Calculated properties

HfVS4 (hafnium vanadium sulfide), two-dimensional (2D) nanosheet / PBEsol / lattice constant a: 3.401 Å / lattice constant b: 5.903 Å / mean distance to the nearest neighbour: 2.407 Å / height between the outermost atoms: 2.970 Å
FeAu2Cu in C2/m, at 3 GPa / EAM (force field) / volume: 14.1 Å³ per atom